When a free pair of neutral beryllium and technetium atoms (lowest electronic state found, relative to the separate atoms) is calculated with scalar-relativistic ωB97M-V (remark: not checked against measurements), the interaction energy at a separation of 0.8 Å is 80.79 eV, the interaction energy at a separation of 0.9 Å is 48.86 eV, the interaction energy at a separation of 1 Å is 29.79 eV, the interaction energy at a separation of 1.1 Å is 18.49 eV, the interaction energy at a separation of 1.2 Å is 11.22 eV and the interaction energy at a separation of 1.3 Å is 6.809 eV.
When a free pair of neutral titanium and yttrium atoms (lowest electronic state found, head-on collision, by centre-of-mass energy) is calculated with scalar-relativistic Hartree-Fock (remark: not checked against measurements), the distance of closest approach r_0 at E = 3000 eV is 0.3917 Å.
When Sb_2/β-Mo2N(001) (bare surface) (lowest form found, unreacted with the surface) is calculated with DFT (PBEsol) (remark: the same calculation in r2SCAN+rVV10 missed its lab check), the energy gain per atom on clustering of isolated adatoms (positive if clustering is favorable) is -0.86 eV, the energy to remove one atom from the cluster as an isolated adatom is -1.71 eV and the per-atom atomisation energy of the adsorbed cluster into gas-phase atoms, leaving the clean slab is 4.07 eV.
We ran r2SCAN meta-GGA on S substituting for Ru at the Σ3 (112)[1-10] symmetric tilt grain boundary in CsCl-type RuAl (2.29 solute atoms per nm²) and found that its minimum S-Ru distance is 2.33 Å, its minimum S-Al distance is 2.43 Å, its Bader partial charge on the S solute is -1.16 e and its increase in normal expansion over the pure, solute-free grain boundary is 0.03 Å.